At the transition-state theory with Eckart tunneling on PW6B95-D3(BJ)//ωB97X-D3(BJ) level, the gas-phase protolysis SiHCl3 + CH3OH → SiHCl2OCH3 + HCl (remark: the same calculation in ωB97M-V missed its lab check on rates) shows a log₁₀ of the second-order rate constant (cm³ molecule⁻¹ s⁻¹) in the infinite-pressure limit at 100 °C of -21.8, a log₁₀ of the second-order rate constant (cm³ molecule⁻¹ s⁻¹) in the infinite-pressure limit at 200 °C of -20.2, a log₁₀ of the second-order rate constant (cm³ molecule⁻¹ s⁻¹) in the infinite-pressure limit at 300 °C of -19.1 and a log₁₀ of the second-order rate constant (cm³ molecule⁻¹ s⁻¹) in the infinite-pressure limit at 400 °C of -18.4.

At the rev-vdW-DF2 level, platinum cluster (n = 5) on a monolayer WS2 support (lowest-lying isomer found, unreacted with the support) (remark: the same calculation in r2SCAN+rVV10 missed its lab check; the program warned about an electronic state) shows a mean adsorption energy per atom relative to free atoms (positive = exothermic) of 3.92 eV.

According to r2SCAN+rVV10//rev-vdW-DF2, Ru(CH2C(CH)CH2)* on Ru(10-11) (remark: the same calculation in rev-vdW-DF2 missed its lab check) has an energy of formation from Ru(s), CH4(g) and H2(g) of 3.58 eV.

According to r2SCAN+rVV10, the tetragonal (P42/nmc) phase of HfO2 doped with Lu on 12.5% of cation sites, with 3.12% of the O sites vacant for charge compensation (fully relaxed Hf28Lu4O62 supercell, one special quasi-random structure) has a mean Lu charge state from Bader partitioning, positive for electron loss of 2.23 e, a mean Hf charge state from Bader partitioning, positive for electron loss of 2.73 e and a mean O charge state from Bader partitioning, positive for electron loss of -1.38 e.

According to B2GP-PLYP-D3(BJ)//ωB97X-D3(BJ), the electron-impact fragmentation of CH3CO gas into the positive ion CO⁺ and the negative ion CH3⁻ (parent molecule: acetyl radical) (remark: not checked against measurements) has a reaction threshold energy from thermochemistry at 0 K of 14.54 eV.

According to ωB97M(2)//PBE0-D3(BJ), the gas-phase reaction Ni(dmamp)2 + H2O → Ni(OH)(dmamp) + Hdmamp (dmamp: 1-dimethylamino-2-methyl-2-propoxo) (remark: not checked against measurements; the saddle lies below the separated products; far from the other functionals; a ground state's spin is unsure; the products need a change of spin; the barrier from the reactants' complex may be much higher) has a one-step enthalpic barrier at 298 K, measured from the isolated reactants of 75.0 kJ mol⁻¹.

According to binary-encounter-Bethe (BEB) theory on Hartree-Fock orbitals with an ωB97M-V threshold, gaseous GaMe2(NEt2) (name: (diethylamido)dimethylgallium) (remark: not checked against measurements) has a total ionization cross section at an incident electron energy of 8 eV of 0.0529 Å², a total ionization cross section at an incident electron energy of 10 eV of 0.459 Å², a total ionization cross section at an incident electron energy of 12 eV of 1.07 Å², a total ionization cross section at an incident electron energy of 15 eV of 2.71 Å², a total ionization cross section at an incident electron energy of 20 eV of 7.58 Å² and a total ionization cross section at an incident electron energy of 30 eV of 14.6 Å².

At the RPBE//r2SCAN+rVV10 level, the removal of one surface atom as Ni(g) on H adsorbed on clean NiAl(110), coverage 4.3 nm⁻² (surface unit cell of 0.92 nm²) (remark: not checked against measurements; an upper bound) shows an E_removal (easiest site found, any ligands from the surface) of 5.09 eV.